Simulation summary

| crystal | symmetry | case | method | result |
|---|---|---|---|---|
| tetragonal Ca₄Au₅In | P4/mmm, no. 123 | - | HISS | density of states within about 0.2 eV of the Fermi energy 0.454 states/eV per atom |
| hexagonal MoRu₂ (0001) surface | P6₃/mmc, no. 194 | 19.6 Å film | DFT-r2SCAN | mean distance to the closest neighbouring atom 2.628 Å; geometric slab thickness excluding atomic radii 17.28 Å; minimum distance between any two atoms 2.593 Å |